Calculated properties

formula & symmetry & functional & B$_0$ [GPa] \\
\hline
ordered Ca$_5$N$_2$Se$_{0.5}$S$_{1.5}$ & No. 1 & PET-OMAD-S (machine-learned potential) & 61 \\